Simulation summary

Compound & Space group & System & Functional & Phonon-limited resistivity at 300 K [μΩ cm] \\
\hline
Al$_{7}$Cu & Fm$\bar{3}$m & on the lattice of AgAl7 & r²SCAN & 8 \\
ZnAgTi$_{4}$ & P4/mmm & - & r²SCAN & 49 \\
HfTaAl & Ima2 & - & r²SCAN & 60 \\
AuHf$_{2}$C & R3m & on the lattice of Nb2AuC & r²SCAN & 53 \\
CoInSb & F-43m & - & r²SCAN & 19 \\
GaMoW & I4mm & - & GGA-PBEsol & 60 \\
SnNi$_{4}$Zr & F$\bar{4}$3m & on the lattice of ZrNi4Zn & r²SCAN & 49 \\
MoTi$_{3}$N$_{4}$ & P$\bar{6}$m2 & on the lattice of W3MoN4 & GGA-PBEsol & 55 \\